Relaxed structures from a DFT study of one impact of a neutral 25 eV Ar atom on Si(100)-(2×1), with one OH and one H on each dimer, and every OH on the same side of the row, after 3.4 exchanges per nm² of OH for Cl; incident along the normal, on a line that passes 1.39 Å from Cl 1.9 Å above the top and 1.74 Å from Si 0.1 Å below the top

They can include metastable forms, forms that only their symmetry keeps from distorting, and reference structures, such as a clean host or a free molecule. Many lattices were held, and may come from another functional. Learned potentials proposed many of the starting structures, and made any amorphous part.

A slab (8 Cl, 40 H and 144 Si atoms), relaxed in r2SCAN with the first 64 atoms held:
192
Lattice="10.8715 10.8715 0 -10.8715 10.8715 0 0 0 27.6" pbc="T T F"
H 0.806 0.806 2.005
H 1.912 1.912 2.005
H -1.914 3.522 2
H 3.524 3.524 2.005
H -0.804 4.632 2
H 4.63 4.63 2.005
H -4.63 6.242 2.005
H 0.804 6.239 2
H 6.242 6.242 2.005
H -3.524 7.348 2.005
H 7.348 7.348 2.005
H 1.914 7.35 2
H -7.35 8.957 2
H -1.912 8.959 2.005
H 3.521 8.957 2
H 8.959 8.959 2.005
H -6.239 10.068 2
H -0.806 10.066 2.005
H 4.632 10.068 2
H 10.066 10.066 2.005
H -4.632 11.675 2
H 0.806 11.677 2.005
H 6.239 11.675 2
H -3.522 12.786 2
H 1.912 12.784 2.005
H 7.35 12.786 2
H -1.914 14.393 2
H 3.524 14.395 2.005
H -0.804 15.504 2
H 4.63 15.502 2.005
H 0.804 17.111 2
H 1.914 18.222 2
Si 0 0 2.928
Si -2.718 2.718 2.928
Si 2.718 2.718 2.928
Si -5.436 5.436 2.928
Si 0 5.436 2.928
Si 5.436 5.436 2.928
Si -8.154 8.154 2.928
Si -2.718 8.154 2.928
Si 2.718 8.154 2.928
Si 8.154 8.154 2.928
Si -5.436 10.872 2.928
Si 0 10.872 2.928
Si 5.436 10.872 2.928
Si -2.718 13.589 2.928
Si 2.718 13.589 2.928
Si 0 16.307 2.928
Si -1.359 1.359 4.287
Si -4.077 4.077 4.287
Si 1.359 4.077 4.287
Si -6.795 6.795 4.287
Si -1.359 6.795 4.287
Si 4.077 6.795 4.287
Si -9.513 9.513 4.287
Si -4.077 9.513 4.287
Si 1.359 9.513 4.287
Si 6.795 9.513 4.287
Si -6.795 12.231 4.287
Si -1.359 12.231 4.287
Si 4.077 12.231 4.287
Si -4.077 14.948 4.287
Si 1.359 14.948 4.287
Si -1.359 17.666 4.287
Si -2.724 5.442 5.625
Si -0.006 8.159 5.625
Si -8.159 10.878 5.625
Si 2.712 10.878 5.625
Si -5.442 13.595 5.625
Si 5.43 13.595 5.625
Si -2.724 16.313 5.625
Si -0.006 19.031 5.625
Si -0.006 2.723 5.66
Si 2.713 5.442 5.661
Si -5.442 8.158 5.66
Si 5.43 8.158 5.66
Si -2.723 10.877 5.661
Si 8.149 10.877 5.661
Si -0.006 13.594 5.66
Si 2.713 16.313 5.661
Si -1.385 4.102 7.003
Si -4.067 6.784 6.998
Si 1.333 6.821 7.003
Si -6.82 9.538 7.003
Si -1.348 9.503 6.999
Si 4.051 9.538 7.003
Si -9.502 12.22 6.998
Si 1.369 12.22 6.998
Si -4.102 12.256 7.003
Si 6.769 12.256 7.003
Si -6.784 14.938 6.999
Si 4.087 14.938 6.999
Si -1.385 14.974 7.003
Si -4.067 17.656 6.998
Si 1.333 17.692 7.003
Si -1.348 20.374 6.999
Si -2.763 2.763 8.361
Si -5.42 5.42 8.359
Si -0.043 5.479 8.359
Si -2.705 8.141 8.357
Si -8.199 8.199 8.361
Si 2.673 8.199 8.361
Si -10.856 10.856 8.359
Si -5.479 10.915 8.359
Si 0.016 10.856 8.359
Si 5.393 10.915 8.359
Si -8.14 13.576 8.357
Si -2.763 13.635 8.361
Si 2.731 13.576 8.357
Si -5.42 16.292 8.359
Si -0.043 16.35 8.36
Si -2.705 19.012 8.357
Si -1.374 1.374 9.623
Si 1.344 4.092 9.629
Si -6.81 6.81 9.623
Si 4.062 6.81 9.623
Si -4.092 9.528 9.629
Si 6.78 9.528 9.629
Si -1.374 12.246 9.623
Si 1.344 14.964 9.629
Si -4.095 4.095 9.81
Si -1.378 6.814 9.801
Si -9.531 9.531 9.81
Si 1.341 9.531 9.81
Si -6.813 12.249 9.801
Si 4.058 12.249 9.801
Si -4.095 14.967 9.81
Si -1.378 17.685 9.801
Si -0.02 2.731 10.947
Si 2.706 5.455 10.947
Si -5.455 8.167 10.947
Si 5.416 8.167 10.947
Si -2.73 10.891 10.947
Si 8.141 10.891 10.947
Si -0.02 13.602 10.947
Si 2.706 16.327 10.947
Si -2.737 5.462 11.2
Si -0.027 8.173 11.2
Si -8.173 10.898 11.2
Si 2.699 10.898 11.2
Si -5.462 13.609 11.2
Si 5.409 13.609 11.2
Si -2.737 16.334 11.2
Si -0.027 19.045 11.2
Si 1.276 1.461 12.442
Si -1.298 4.035 12.432
Si 3.976 4.16 12.443
Si 1.401 6.734 12.432
Si -4.16 6.896 12.442
Si 6.711 6.896 12.442
Si -6.734 9.471 12.432
Si 4.137 9.471 12.432
Si -1.46 9.596 12.442
Si 9.411 9.596 12.442
Si -4.035 12.17 12.432
Si 6.837 12.17 12.432
Si 1.276 12.332 12.442
Si -1.298 14.906 12.432
Si 3.976 15.032 12.443
Si 1.401 17.606 12.432
Si -0.525 0.526 13.625
Si -2.235 2.235 13.619
Si -5.962 5.962 13.625
Si 4.91 5.962 13.625
Si -7.671 7.671 13.619
Si 3.2 7.671 13.619
Si -0.525 11.397 13.625
Si -2.235 13.107 13.619
Si 2.188 3.248 13.673
Si 0.486 4.95 13.669
Si -3.248 8.683 13.673
Si 7.624 8.683 13.673
Si -4.949 10.386 13.669
Si 5.922 10.386 13.669
Si 2.188 14.119 13.673
Si 0.486 15.821 13.669
H 2.572 2.863 15.061
H 0.101 5.335 15.056
H -2.864 8.299 15.061
H 8.008 8.299 15.061
H -5.335 10.771 15.056
H 5.536 10.771 15.056
H 2.572 13.735 15.061
H 0.101 16.207 15.056
Cl -0.041 0.041 15.58
Cl -2.723 2.723 15.574
Cl -5.478 5.478 15.581
Cl 5.394 5.478 15.581
Cl -8.16 8.16 15.574
Cl 2.712 8.16 15.574
Cl -0.041 10.913 15.58
Cl -2.723 13.595 15.574

A slab after an impact (8 Cl, 40 H and 144 Si atoms), relaxed in r2SCAN with the first 64 atoms held:
192
Lattice="10.8715 10.8715 0 -10.8715 10.8715 0 0 0 27.6" pbc="T T F"
H 0.806 0.806 2.005
H 1.912 1.912 2.005
H -1.914 3.522 2
H 3.524 3.524 2.005
H -0.804 4.632 2
H 4.63 4.63 2.005
H -4.63 6.242 2.005
H 0.804 6.239 2
H 6.242 6.242 2.005
H -3.524 7.348 2.005
H 7.348 7.348 2.005
H 1.914 7.35 2
H -7.35 8.957 2
H -1.912 8.959 2.005
H 3.521 8.957 2
H 8.959 8.959 2.005
H -6.239 10.068 2
H -0.806 10.066 2.005
H 4.632 10.068 2
H 10.066 10.066 2.005
H -4.632 11.675 2
H 0.806 11.677 2.005
H 6.239 11.675 2
H -3.522 12.786 2
H 1.912 12.784 2.005
H 7.35 12.786 2
H -1.914 14.393 2
H 3.524 14.395 2.005
H -0.804 15.504 2
H 4.63 15.502 2.005
H 0.804 17.111 2
H 1.914 18.222 2
Si 0 0 2.928
Si -2.718 2.718 2.928
Si 2.718 2.718 2.928
Si -5.436 5.436 2.928
Si 0 5.436 2.928
Si 5.436 5.436 2.928
Si -8.154 8.154 2.928
Si -2.718 8.154 2.928
Si 2.718 8.154 2.928
Si 8.154 8.154 2.928
Si -5.436 10.872 2.928
Si 0 10.872 2.928
Si 5.436 10.872 2.928
Si -2.718 13.589 2.928
Si 2.718 13.589 2.928
Si 0 16.307 2.928
Si -1.359 1.359 4.287
Si -4.077 4.077 4.287
Si 1.359 4.077 4.287
Si -6.795 6.795 4.287
Si -1.359 6.795 4.287
Si 4.077 6.795 4.287
Si -9.513 9.513 4.287
Si -4.077 9.513 4.287
Si 1.359 9.513 4.287
Si 6.795 9.513 4.287
Si -6.795 12.231 4.287
Si -1.359 12.231 4.287
Si 4.077 12.231 4.287
Si -4.077 14.948 4.287
Si 1.359 14.948 4.287
Si -1.359 17.666 4.287
Si -2.719 5.438 5.623
Si -0.003 8.154 5.622
Si 5.435 8.152 5.65
Si -8.153 10.871 5.624
Si 2.717 10.871 5.621
Si -5.44 13.59 5.625
Si -0.007 13.598 5.646
Si 5.438 13.589 5.623
Si -2.72 16.306 5.622
Si 0.006 19.021 5.619
Si 0.001 2.717 5.655
Si 2.717 5.436 5.654
Si -5.434 8.155 5.658
Si -2.725 10.875 5.653
Si 8.158 10.87 5.652
Si 2.724 16.305 5.654
Si -1.38 4.091 6.99
Si -4.05 6.785 7
Si 1.338 6.809 6.99
Si -6.811 9.53 6.996
Si -1.346 9.501 6.987
Si 4.06 9.526 6.986
Si -9.497 12.209 6.993
Si -4.1 12.249 6.997
Si 1.379 12.234 6.972
Si 6.781 12.246 6.99
Si -6.788 14.927 6.997
Si 4.105 14.937 6.996
Si -1.383 14.965 6.995
Si -4.07 17.641 6.988
Si 1.345 17.678 6.991
Si -1.339 20.358 6.982
Si -2.741 2.742 8.349
Si -0.033 5.46 8.343
Si -8.178 8.177 8.348
Si 2.681 8.185 8.342
Si 0.018 10.877 8.313
Si 5.41 10.897 8.336
Si 2.745 13.57 8.337
Si -0.03 16.333 8.344
Si -2.687 18.983 8.325
Si 0.034 21.699 8.34
Si -5.388 5.41 8.355
Si -2.677 8.13 8.362
Si -5.468 10.903 8.357
Si -8.135 13.555 8.354
Si -2.765 13.63 8.353
Si -5.425 16.278 8.351
Si 1.319 4.051 9.614
Si -6.783 6.795 9.611
Si 4.047 6.787 9.621
Si -4.071 9.52 9.621
Si 6.789 9.486 9.576
Si -1.365 12.248 9.603
Si 9.511 12.205 9.6
Si 1.362 14.954 9.612
Si 1.367 9.573 9.745
Si -4.048 4.086 9.805
Si -1.328 6.799 9.805
Si -6.804 12.233 9.804
Si 4.078 12.239 9.767
Si -4.098 14.954 9.806
Si -1.37 17.655 9.78
Si 1.356 20.368 9.795
Si -0.007 2.671 10.944
Si 2.668 5.392 10.948
Si -5.423 8.146 10.933
Si 5.413 8.158 10.908
Si 8.145 10.837 10.888
Si -2.717 10.895 10.931
Si -0.01 13.601 10.926
Si 2.731 16.311 10.928
Si -2.683 5.447 11.219
Si 0.02 8.223 11.154
Si -8.152 10.852 11.188
Si 2.73 10.89 11.172
Si -5.465 13.605 11.209
Si 5.431 13.594 11.159
Si -2.738 16.321 11.188
Si -0.013 19.005 11.177
Si 1.821 7.141 12.201
Si 6.813 12.097 12.343
Si 1.287 1.396 12.439
Si -1.305 3.933 12.434
Si -4.125 6.88 12.434
Si 6.689 6.881 12.404
Si -6.701 9.442 12.419
Si 4.124 9.418 12.394
Si 9.402 9.547 12.397
Si -1.432 9.605 12.42
Si -4.016 12.167 12.428
Si 1.297 12.324 12.403
Si -1.287 14.898 12.418
Si 4.005 15.012 12.418
Si 1.425 17.583 12.413
Si 3.967 4.17 12.457
Si -5.931 5.939 13.608
Si 4.857 6.025 13.605
Si -7.644 7.644 13.599
Si 7.605 8.661 13.631
Si -4.917 10.367 13.648
Si 5.903 10.356 13.613
Si 10.326 11.337 13.596
Si -0.492 11.394 13.603
Si 8.573 13 13.556
Si -2.209 13.097 13.613
Si 2.213 14.1 13.643
Si 0.509 15.801 13.645
Si 2.276 3.124 13.713
Si -3.207 8.67 13.655
Si 3.22 7.784 13.87
Si 0.246 4.298 14.174
Cl 0.16 6.268 14.844
H -2.822 8.3 15.045
H 7.99 8.279 15.019
H -5.301 10.739 15.039
H 5.533 10.776 14.994
H -8.089 13.482 15.018
H 2.592 13.709 15.03
H 0.133 16.187 15.034
H -0.238 3.532 15.355
Cl 0.016 10.879 15.545
Cl 7.942 13.459 15.478
Cl -5.421 16.303 15.515
Cl -5.464 5.463 15.569
Cl -8.126 8.126 15.555
Cl 10.782 10.858 15.561
Cl -2.671 13.567 15.577
